Simulation summary

| formula | symmetry | case | method | remark | result |
|---|---|---|---|---|---|
| ordered AgI0.75Br0.25 | Pm-3m, cubic | - | GGA-PBEsol | - | shear sound speed (polycrystalline) 1.371 km/s; elastic-constant Debye temperature TD 155.7 K |
| WMo2S3Se3 | Cm, monoclinic | 2D slab, 2L | HSE06@PBE | doubtful | CBM depth below vacuum 3.82 eV |
| Mo3CrN4 | P-3m1, trigonal | - | PET-OMat-S (machine-learned potential) | - | lowest zone-center optical phonon frequency (negative if imaginary) 119.8 cm^-1 |
| RuIrO4 (100) surface | P-421m, tetragonal | 8.9 Å thick | LDA | - | density of electronic states g(E) within roughly 0.2 eV on either side of the Fermi level 0.785 states/eV per atom |
| ordered Mg0.5Zn0.5O | P4/mmm, tetragonal | - | PBE+D3(BJ) | doubtful: it includes the strain energy of another functional's geometry | ΔE_mix vs. Fm-3m MgO and Fm-3m ZnO -4.479 meV/atom |
| Sn2AsBr | Pmn21, orthorhombic | 2D slab, 2L | r2SCAN+rVV10 | - | calculated smallest direct gap 1.093 eV |
| Ir3Te5Se | Cm, monoclinic | - | GGA-PBE | - | heat of formation -0.30 eV/atom |
| GeBiSb3Te7 | P3m1, trigonal | neutral Te vacancy defect (site 3 of 7), 36-atom cell, μi = μi(pure element) | rev-vdW-DF2 | doubtful | formation energy 1.63 eV |